Simulation summary

Compound	Space group	System	measured	Method	Remark	Result
monoclinic Ta2ZrPbSe8	Cm, #8	-	-	GGA-PBE	-	formation energy -0.66 eV/atom
tetragonal CoLa2O4	I4/mmm, #139	-	-	GGA-PBEsol	-	lattice constant a 3.767 Å; lattice constant c 12.66 Å; density 7.407 g/cm³; mean distance to the nearest neighbour 2.121 Å; shortest distance from Co to another atom 1.883 Å
tetragonal Hf2PbCaO6	P4/mmm, #123	-	-	GGA-PBEsol	-	calculated band gap 2.85 eV
cubic Ir3CoHf4Sb4	P-43m, #215	+3% [111] uniaxial strain	-	GGA-PBEsol	-	mean electron effective mass 1.84 m_e
rhombohedral ReSSe	R3m, #160	-	-	PBE+D3(BJ)	-	volume 17.9 Å³/atom
hexagonal Cr3SnNa2O8	P6_3mc, #186	-	-	PBE+U	-	lattice constant a 6.127 Å; lattice constant c 10.09 Å
Li2BiNbO6	R-3	-	-	GGA-PBE	without LO-TO splitting	highest zone-center phonon frequency 721 cm-1
Pd	Fm-3m	-	C44 71.6 GPa (single crystal, 298 K), Poisson's ratio 0.393 (polycrystal, static optical interferometry), longitudinal speed of sound 4.68 km/s, transverse speed of sound 1900 m/s (fcc), Debye temperature 274 K (fcc)	GGA-PBEsol	-	elastic constant C44 77.78 GPa; Poisson's ratio (Hill average) 0.379; longitudinal speed of sound in a polycrystal 4.784 km/s; transverse speed of sound in a polycrystal 2.109 km/s; elastic Debye temperature 290.1 K
hexagonal ScBN2	P-6m2, #187	-	-	rev-vdW-DF2	-	volume 10.9 Å³/atom
monoclinic MgPd2Sr2	C2/c, #15	-	-	GGA-PBEsol	-	density of states within about 0.2 eV of the Fermi level 0.421 states/eV per atom
hexagonal Pd2Co5SiGe3	P-6m2, #187	at p = 6 GPa	-	GGA-PBEsol	-	density of states within about 0.4 eV of the Fermi level 0.867 states/eV per atom; spin polarisation near the Fermi level -33.22 %; largest spin moment on one atom 1.169 μB
monoclinic ZrHfO4	Pc, #7	biaxial ε∥ = -0.8%, (001) plane	-	r²SCAN	-	mean electron effective mass 1.81 m_e
cubic ZrTiSrBaO6	F-43m, #216	biaxial ε∥ = -1.6%, (001) plane	-	GGA-PBEsol	-	mean electron effective mass 0.57 m_e
rhombohedral Cd2SSe	R3m, #160	-	-	GGA-PBEsol	-	mean electron effective mass 0.07 m_e
Mo2WO9	P-3m1	at 2.5 GPa	-	GGA-PBEsol	-	change in volume -1.046 %
tetragonal Ga3InSb4	P-4m2, #115	-	-	GGA-PBEsol	-	volume 30.1 Å³/atom